Calculated properties

formula, symmetry, case, method, remark, average volume per atom [Å3/atom]
trigonal AsAl4B3N8, "P3m1, No. 156", -, rev-vdW-DF2, -, 13
Ba2SrCaS4, Imma, -, DFT-HSE06, -, 29
orthorhombic Al2B2NAs3, "Amm2, No. 38", -, DFT-PBEsol, -, 15
hexagonal VNiSi, "P-62m, No. 189", -, DFT-HSE06, not the ground state, 12
rhombohedral ZnInAsSe, "R3m, No. 160", +4.5% equibiaxial strain in (0001), DFT-HSE06, -, 28
tetragonal Pd2CuSn, "P4/mmm, No. 123", -, DFT-PBEsol, -, 15
WMoP2As2, Cm, +1.5% biaxial strain in the (010) plane, DFT-r2SCAN, -, 16
monoclinic BiSbSeTe2, "C2, No. 5", at p = 1 GPa, DFT-PBEsol, -, 29
tetragonal Cs2TiClBr5, "I4mm, No. 107", -, DFT-HSE06, -, 36
Sc3Te4, I-43d, -, DFT-PBEsol, -, 25
monoclinic K2OsRuF12, "C2, No. 5", -, DFT-PBEsol, -, 19
Fe4PdAl5, P4/mmm, -, DFT-PBEsol, -, 12
orthorhombic MnFe6Ni, "Pmm2, No. 25", -, PET-OMat-S (machine-learned potential), -, 11
Ti5MoFe6, Immm, -, DFT-PBEsol, -, 12
hexagonal Re2GaC, "P6_3/mmc, No. 194", at p = 10 GPa, DFT-PBEsol, -, 12
orthorhombic TaNb2MoS8, "Pmm2, No. 25", uniaxial [100] strain of +1%, r2SCAN+D3(BJ), -, 19